First-principles data

1. a-SiO2 surface with OH coverage of 4.1 nm⁻², etch step (*O)3SiF + COF2(g) → (*O)2SiF2 + *OCOF (COF2 breaking the Si-O back bond), at the Si that starts bonded to F at 1.58, O at 1.60, O at 1.61 and O at 1.63 Å, whose 1.63 Å bond breaks, 1.45 nm² cell: r²SCAN+rVV10 (remark: one patch of a glass that a learned potential made; one site of one small amorphous model; the reference surface relaxed to a lower form; the surface is metastable, as it has a lower form; charges from the smooth valence density) transition-state Bader charge summed over all atoms of the incoming gas -0.28 e, net charge of the gas-derived atoms from Bader analysis of the adsorbed product state -0.30 e
2. baddeleyite-type hafnium(IV) oxide, complex of titanium incorporated on the hafnium sublattice and hydrogen in an interstitial position, charge +1, atom: Ti with 7 O at 1.86 to 2.33 Å and 1 H at 2.30 Å, part of the defect: HSE06 ΔSCF on r²SCAN geometries (remark: such values missed their lab check, which had only other elements) Ti 2p core-level shift with respect to Ti_Hf in the 0 charge state 0.23 eV
3. a-InGaZnO4 at a low density of 4.75 g/cm³, O atom (bonded to 1 In and 3 Zn at 1.90 to 2.27 Å), defect-free, quenched sample 5: r2SCAN meta-GGA (remark: such values missed their lab check; a learned potential made the glass) ¹⁷O QCC (C_Q) -1.28 MHz, quadrupolar asymmetry 0.63
4. bare ruthenium(0001), reaction HfCp(NMe2)3 → Hf(C5H5)(NMe2)2* + NMe2* (HfCp(NMe2)3 = (cyclopentadienyl)tris(dimethylamido)hafnium), 1.01 nm² cell: optB88-vdW//r²SCAN+rVV10 (remark: not checked against measurements) ΔE_r for forming the adsorbed products from the non-interacting reactants -2.05 eV
5. bare α-Al2O3(0001), surface Al atom (bonded to 3 O, and to N of the adsorbate; 0.5 Å above the adsorbate-free surface's top heavy atom) beside reacted Ta(NMe2)5 (split into C8H24N4Ta (on Al and O) and C2H6N (on Al)), coverage 0.73 per nm²: r²SCAN ΔSCF on r²SCAN+rVV10 geometries (remark: its lab check passed, but had no case like this; its calibration, in a metal, may not carry over; other products may be lower) Al 2p3/2 BE (vs. E_vac of the adsorbate-free surface, one-point calibration to experiment) 77.31 eV
6. elemental silicon, substitutional iron dopant, charge -1, spin 5/2, about Td symmetry, nucleus: Fe with 4 Si at 2.39 Å, part of the defect and with the most spin: DD-PBE0 on HSE06 geometries (remark: transition-metal guests' couplings missed their lab check; the orbital term is left out, and may be large) isotropic hyperfine constant a of iron-57 -4.69 MHz, ⁵⁷Fe dipolar hyperfine parameter A_dip (A∥ = A_iso + 2A_dip) 0.00 MHz
7. Zn substituting for one Mo atom 4.0 Å beneath the stepped Mo(321) surface: RPBE on rescaled rev-vdW-DF2 geometries (remark: the same calculation in rev-vdW-DF2 missed its lab check on pure metals) substitution energy of Zn for Mo relative to bulk Zn and bulk Mo 0.57 eV